Computed values

With DFT (r2SCAN), we obtain for Ba2NiP2 [I4/mmm] (at 2 GPa) (remark: doubtful: the average over energy may be far from the value at the Fermi level itself, and can even change the other way) a DOS within ~0.2 eV of EF of 0.304 states/eV per atom. Calculations on MnAl [P4/mmm] (-1.5% uniaxial strain along [110]) with PET-OMat-S (machine-learned potential) yield an energy difference ΔE with respect to the unstrained lattice of 1.476 meV atom⁻¹ and a uniaxial normal stress (compression negative) of -2.376 GPa. With vdW-DF3-opt2, we obtain for C8H6N2O2Te4 [P-1] a DOS within ~0.4 eV of EF of 0.099 states/eV per atom. With HSE06+D3, we obtain for C6H6S6 [P21/c] (+2.4% uniaxial strain along [010]) a longest C bond length in the first coordination shell of 1.097 Å and a mean strain normal to the load axis of -0.527 %. Calculations on Au2ClF3 [C2] with rVV10 yield a DOS within ~0.2 eV of EF of 0.408 states/eV per atom, a G_Hill of 6.65 GPa, an E_Hill of 18.81 GPa and an isotropic Poisson ratio (VRH) of 0.415. Calculations on UCo2In [Fm-3m] with MS0 (remark: doubtful) yield a magnetization M of 0.27 μ_B/atom. Calculations on TiWMn [I4mm] (+2% biaxial strain in the (110) plane, other dimensions held) with mBEEF (remark: doubtful: the reference from which the result counts may be unsound) yield an energy difference ΔE with respect to the unstrained lattice of 16.81 meV atom⁻¹ and an average in-plane stress (tensile positive) of 11.38 GPa. With SevenNet-l3i5+D3(BJ) (machine-learned potential), we obtain for SbIn3O6 [P21/m] an average volume per atom of 13.1 A^3/atom. With DFT (PBEsol), we obtain for CoPd [Pmma] an average volume per atom of 12.7 A^3/atom. Calculations on BaGa2B2O7 [Cmcm] (-4.5% biaxial strain in the (001) plane) with DFT (LDA) yield a computed bandgap energy of 4.04 eV. With DFT (LDA), we obtain for Fe4PtPdNi2 [Cmmm] an E_f of -0.04 eV/atom. With MACE-MPA-0 (machine-learned potential), we obtain for Cs2RbIrO6 [Fm-3m] a G_Hill of 8.02 GPa, an E_Hill of 21.80 GPa, an elastic tensor component C11 of 50.77 GPa, an elastic tensor component C12 of 13.55 GPa, an elastic tensor component C44 of 4.19 GPa and an isotropic Poisson ratio (VRH) of 0.360.